Simulation summary

| formula | space group | system | method | remark | result | measured |
|---|---|---|---|---|---|---|
| Ru2PtIn | I4/mmm, tetragonal | - | HSE06 | - | density of states within about 0.2 eV of the Fermi energy 0.777 states/eV per atom; average band velocity magnitude at EF 3.738 10⁵ m/s | - |
| 1T-PdTe2 | - | uniaxially strained by +2% along [11-20] | MS1 | - | density of states within about 0.2 eV of the Fermi energy 0.465 states/eV per atom; average band velocity magnitude at EF 6.663 10⁵ m/s; E_strained − E_unstrained 2.608 meV/atom; σ (uniaxial, tension positive) 1.806 GPa | - |
| NiAs-type ScTe | - | uniaxially strained by -2% along [1-100] | HSE06 | - | density of states within about 0.2 eV of the Fermi energy 0.524 states/eV per atom; average band velocity magnitude at EF 4.753 10⁵ m/s; σ (uniaxial, tension positive) -1.436 GPa | - |
| Ca2FeCo3Si2P2 | C2 | -1.2% biaxial strain in the (001) plane | r2SCAN | - | density of states within about 0.2 eV of the Fermi energy 0.412 states/eV per atom; E_strained − E_unstrained 3.630 meV/atom; half-trace of the in-plane stress tensor (compression negative) -3.490 GPa | - |
| SrCdSn | P6_3mc, hexagonal | - | r2SCAN | - | density of states within about 0.2 eV of the Fermi energy 0.061 states/eV per atom | - |
| Mg2La2Au2Si3Ge | C2 | - | PBEsol | - | density of states within about 0.2 eV of the Fermi energy 0.417 states/eV per atom; polycrystalline shear modulus in the Voigt-Reuss-Hill approximation 45.42 GPa; Young's modulus (Voigt–Reuss–Hill average) 116.8 GPa; isotropic Poisson ratio (VRH) 0.286; longitudinal sound velocity vl (polycrystalline) 4.533 km s⁻¹; transverse sound velocity vt of the polycrystalline aggregate 2.480 km s⁻¹ | - |
| ZrCu3S4 | P-43m | on the lattice of TiCu3S4 | r2SCAN | doubtful: the average over energy may be far from the value at the Fermi level itself, and can even change the other way | density of states within about 0.2 eV of the Fermi energy 0.946 states/eV per atom | - |
| PtBiTe | Pmn21 | - | HSE06 | - | density of states within about 0.2 eV of the Fermi energy 0.425 states/eV per atom; polycrystalline shear modulus in the Voigt-Reuss-Hill approximation 31.40 GPa; Young's modulus (Voigt–Reuss–Hill average) 84.96 GPa; isotropic Poisson ratio (VRH) 0.353; longitudinal sound velocity vl (polycrystalline) 3.495 km s⁻¹; transverse sound velocity vt of the polycrystalline aggregate 1.666 km s⁻¹ | - |
| TaIr | Cmcm | - | PBEsol+SOC | - | density of states within about 0.2 eV of the Fermi energy 0.612 states/eV per atom; average band velocity magnitude at EF 3.614 10⁵ m/s | - |
| SrMg2PtGa | I4mm, tetragonal | - | r2SCAN | - | density of states within about 0.2 eV of the Fermi energy 0.504 states/eV per atom; free-carrier plasma energy averaged over all directions 5.464 eV; in-plane Drude plasma frequency 5.244 eV; c-axis unscreened plasma energy 5.878 eV; (ρλ)_avg over directions 12.70 10⁻¹⁶ Ω m²; bulk resistivity × MFP, basal plane 12.94 10⁻¹⁶ Ω m² | - |
| HfNbCr4 | F-43m, cubic | +3% biaxial strain parallel to (110), zero out-of-plane strain | PBEsol | - | density of states within about 0.2 eV of the Fermi energy 0.670 states/eV per atom; E_strained − E_unstrained 37.11 meV/atom; half-trace of the in-plane stress tensor (compression negative) 13.26 GPa | - |
| YAu2In | Fm-3m, cubic | using the ZrAu2In cell parameters | r2SCAN | - | density of states within about 0.2 eV of the Fermi energy 0.370 states/eV per atom; free-carrier plasma energy averaged over all directions 6.509 eV; (ρλ)_avg over directions 11.39 10⁻¹⁶ Ω m² | - |
| TaW2S2Se4 | P3m1, trigonal | - | LDA | - | density of states within about 0.2 eV of the Fermi energy 0.472 states/eV per atom | - |
| MgYZn2Al | I-4m2 | on the lattice of MgYZn2In | r2SCAN | - | density of states within about 0.2 eV of the Fermi energy 0.435 states/eV per atom | - |
| B2 CoFe | - | (110) in-plane biaxial strain of -2.4% | rev-vdW-DF2 | - | density of states within about 0.2 eV of the Fermi energy 0.882 states/eV per atom; average band velocity magnitude at EF 3.348 10⁵ m/s; spin polarization P close to the Fermi level -65.07 %; largest local spin magnetic moment μ_spin 2.663 Bohr magnetons; E_strained − E_unstrained 17.62 meV/atom; half-trace of the in-plane stress tensor (compression negative) -10.77 GPa | unstrained CoFe (Pm-3m): ordered moment = 2.9 μB (for Fe) |
| Ta2NbWRu2 | Cmmm, orthorhombic | - | r2SCAN | - | density of states within about 0.2 eV of the Fermi energy 0.648 states/eV per atom | - |